DFT results

Bi3Sb (bismuth antimonide) in Pm
functional: DFT-PBEsol
arithmetic mean of the Voigt and Reuss shear moduli: 17.29 GPa
isotropic Young's modulus in the Voigt–Reuss–Hill (VRH) scheme: 45.34 GPa
Poisson's ratio from the Hill-averaged bulk and shear moduli: 0.311
polycrystalline longitudinal elastic wave velocity vl: 2.606 km s⁻¹
aggregate shear-wave velocity VS: 1.365 km s⁻¹
Debye temperature from elastic wave velocities: 141.0 K

ordered Mg0.2Zn0.8O in I-4m2, (110) biaxial strain, ε = +1%
functional: DFT-PBEsol
perpendicular strain ε⊥ along the (110) normal: -1.542 %

NbWMo2S8 in P-6m2, at 1.5 GPa
functional: PBE+D3(BJ)
calculated energy gap: 0.00 eV

WTaS2Te2, two-dimensional (2D) nanosheet
functional: PET-OMat-S (machine-learned potential)
lowest zone-center optical phonon frequency (negative if imaginary): 76.56 cm⁻¹

wurtzite BeS in P63mc, at 20 GPa
functional: HSE06@PBE
calculated energy gap: 3.98 eV
measured: BeS (F-43m) at ambient pressure: band gap 5.5 eV

HfSn3S8 (hafnium tin sulfide) in R-3m
functional: DFT-PBE
mh* (harmonic average over directions): 1.042 mₑ

InAl2Sb2As in P3m1, at 6 GPa
functional: r2SCAN+D3(BJ)
mh* (harmonic average over directions): 0.192 mₑ

InGaAsSb in Pm
functional: MS2
cell volume per atom: 28.4 A^3/atom